Calculated properties

## trigonal B2NP (P3m1)
PBEsol results
mass density: 3.181 g/cm^3
average nearest-neighbor distance: 1.689 angstrom
unit-cell parameter a: 2.876 angstrom
lattice constant c: 4.852 angstrom
average distance from the B site to its first coordination shell: 1.695 angstrom

## trigonal Cs3Br2Cl (P-3m1)
LDA results
K_0: 22 GPa

## monoclinic ordered Ta0.5Nb0.5Mo (P2/m)
PBEsol results
K_0: 237 GPa

## trigonal silver aluminum sulfide (P3m1), ε_[0001] = -0.75%, uniaxial
LDA results
computed minimum vertical band gap: 1.869 eV
experiment: unstrained AgAlS2 (chalcopyrite, I-42d): band gap 3.13 eV